Computed values

r2SCAN predicts that rhombohedral Tl2Nb3Se6 (thallium niobium selenide) (space group R32) has an elongation of the equilibrium shape of 1, a flatness of the equilibrium shape of 4.68, a share of the equilibrium shape on its main form of face of 70 %, a mean surface energy of the equilibrium shape of 0.28 J/m², a formation energy of a 5 nm particle of -0.853 eV per atom and a sphericity of the equilibrium shape of 0.63.

r2SCAN predicts that Hf2ZrC2 (space group R-3m) has an elongation of the equilibrium shape of 1, a flatness of the equilibrium shape of 1.27, a share of the equilibrium shape on its main form of face of 44 %, a mean surface energy of the equilibrium shape of 1.97 J/m², a formation energy of a 5 nm particle of -0.614 eV per atom and a sphericity of the equilibrium shape of 0.87.

r²SCAN+rVV10 predicts that monoclinic intermetallic Ti5Rh6In (space group P2/m) has an elongation of the equilibrium shape of 1.04, a flatness of the equilibrium shape of 1.09, a share of the equilibrium shape on its main form of face of 30.3 %, a mean surface energy of the equilibrium shape of 2.00 J/m², a formation energy of a 5 nm particle of -0.542 eV per atom and a sphericity of the equilibrium shape of 0.91.

r²SCAN+rVV10 gives cubic La3SbO (space group Pm-3m) an elongation of the equilibrium shape of 1, a flatness of the equilibrium shape of 1, a share of the equilibrium shape on its main form of face of 31 %, a mean surface energy of the equilibrium shape of 0.943 J/m², a formation energy of a 5 nm particle of -1.619 eV per atom and a sphericity of the equilibrium shape of 0.96.

r2SCAN gives orthorhombic Zr3TaSi2 (zirconium tantalum silicide) (space group Fmm2) an elongation of the equilibrium shape of 1, a flatness of the equilibrium shape of 1.07, a mean surface energy of the equilibrium shape of 2.25 J/m², a formation energy of a 5 nm particle of -0.436 eV per atom and a sphericity of the equilibrium shape of 0.95.

r²SCAN+rVV10 gives Zr3AlN (space group Cmcm) an elongation of the equilibrium shape of 1, a flatness of the equilibrium shape of 1.05, a share of the equilibrium shape on its main form of face of 26.1 %, a mean surface energy of the equilibrium shape of 2.20 J/m², a formation energy of a 5 nm particle of -0.824 eV per atom and a sphericity of the equilibrium shape of 0.95.

r2SCAN gives monoclinic Y4Ga2O9 (yttrium gallium oxide) (space group P21/c) an elongation of the equilibrium shape of 1.176, a flatness of the equilibrium shape of 1.16, a share of the equilibrium shape on its main form of face of 61 %, a mean surface energy of the equilibrium shape of 1.09 J/m², a formation energy of a 5 nm particle of -3.149 eV per atom and a sphericity of the equilibrium shape of 0.86.

r2SCAN gives hexagonal BaSi4O9 (space group P-6c2) (remark: with most of the surface rearranged) an elongation of the equilibrium shape of 1, a flatness of the equilibrium shape of 1.08, a share of the equilibrium shape on its main form of face of 74 %, a mean surface energy of the equilibrium shape of 1.188 J/m², a formation energy of a 5 nm particle of -2.977 eV per atom and a sphericity of the equilibrium shape of 0.92.

r2SCAN predicts that orthorhombic Sc5Si2Te2 (space group Cmce) has an elongation of the equilibrium shape of 1, a flatness of the equilibrium shape of 2.328, a share of the equilibrium shape on its main form of face of 53 %, a mean surface energy of the equilibrium shape of 0.72 J/m², a formation energy of a 5 nm particle of -0.919 eV per atom and a sphericity of the equilibrium shape of 0.81.

r2SCAN gives tetragonal Zr5TaSi4 (zirconium tantalum silicide) (space group P4/m) an elongation of the equilibrium shape of 1.04, a flatness of the equilibrium shape of 1, a mean surface energy of the equilibrium shape of 2.124 J/m², a formation energy of a 5 nm particle of -0.597 eV per atom and a sphericity of the equilibrium shape of 0.96.

r²SCAN+U+rVV10 gives NiSeO4 (space group Cmcm) an elongation of the equilibrium shape of 1.01, a flatness of the equilibrium shape of 1.33, a share of the equilibrium shape on its main form of face of 42 %, a mean surface energy of the equilibrium shape of 0.85 J/m², a formation energy of a 5 nm particle of -0.892 eV per atom and a sphericity of the equilibrium shape of 0.92.

r2SCAN predicts that Ni5O6 (space group C2/m) has an elongation of the equilibrium shape of 1.01, a flatness of the equilibrium shape of 1.13, a share of the equilibrium shape on its main form of face of 52 %, a mean surface energy of the equilibrium shape of 1.05 J/m² and a formation energy of a 5 nm particle of -1.015 eV per atom.

r²SCAN+rVV10 predicts that rhombohedral NaTaN2 (sodium tantalum nitride) (space group R-3m) has an elongation of the equilibrium shape of 1, a flatness of the equilibrium shape of 1.053, a share of the equilibrium shape on its main form of face of 85 %, a mean surface energy of the equilibrium shape of 1.16 J/m², a formation energy of a 5 nm particle of -1.041 eV per atom and a sphericity of the equilibrium shape of 0.84.

r2SCAN predicts that trigonal Ba3CdNb2O9 (barium cadmium niobium oxide) (space group P-3m1) has an elongation of the equilibrium shape of 1, a flatness of the equilibrium shape of 1.21, a share of the equilibrium shape on its main form of face of 54 %, a mean surface energy of the equilibrium shape of 0.931 J/m², a formation energy of a 5 nm particle of -2.858 eV per atom and a sphericity of the equilibrium shape of 0.93.

r2SCAN predicts that 6H-BaFeO3 has an elongation of the equilibrium shape of 1.07, a flatness of the equilibrium shape of 1, a mean surface energy of the equilibrium shape of 0.90 J/m², a formation energy of a 5 nm particle of -2.150 eV per atom and a sphericity of the equilibrium shape of 0.93.

r2SCAN gives tetragonal intermetallic CaZrPd2 (space group P4/mmm) an elongation of the equilibrium shape of 1, a flatness of the equilibrium shape of 1.16, a share of the equilibrium shape on its main form of face of 27 %, a mean surface energy of the equilibrium shape of 1.128 J/m², a formation energy of a 5 nm particle of -0.503 eV per atom and a sphericity of the equilibrium shape of 0.94.